{"formula": "rorisite (CaFCl)", "case": "at 4 gigapascals", "xc": "GGA-PBEsol", "minimum optical phonon frequency ω_min at the Γ point (imaginary modes negative) [cm^-1]": 156.8, "lattice thermal conductivity (κxx + κyy + κzz)/3 at 300 K [W/mK]": 5.531, "phonon thermal conductivity perpendicular to the c-axis at 300 K [W/mK]": 6.365, "c-axis κ_lat at 300 K [W/mK]": 3.863, "isotopically pure lattice thermal conductivity κ_pure at 300 K, averaged over x, y and z [W/mK]": 5.644}
{"formula": "α-trimagnesium diantimonide", "case": "uniaxial strain ε = -1% along [11-20]", "xc": "r2SCAN meta-GGA", "minimum optical phonon frequency ω_min at the Γ point (imaginary modes negative) [cm^-1]": 77.13}
{"formula": "TiSiO4", "sg": "F-43m", "xc": "GGA-PBEsol", "remark": "doubtful", "minimum optical phonon frequency ω_min at the Γ point (imaginary modes negative) [cm^-1]": 17.80}
{"formula": "hexagonal VNb2CN2", "sg": "No. 187", "xc": "GGA-PBEsol", "minimum optical phonon frequency ω_min at the Γ point (imaginary modes negative) [cm^-1]": 164.2, "phonon-induced electrical resistivity parallel to the basal plane at 300 K [micro-ohm cm]": 11.79, "c-axis electron-phonon resistivity at 300 K [micro-ohm cm]": 72.69, "electron-phonon coupling constant λ": 0.223, "electronic mean free path at T = 300 K [nm]": 9.296}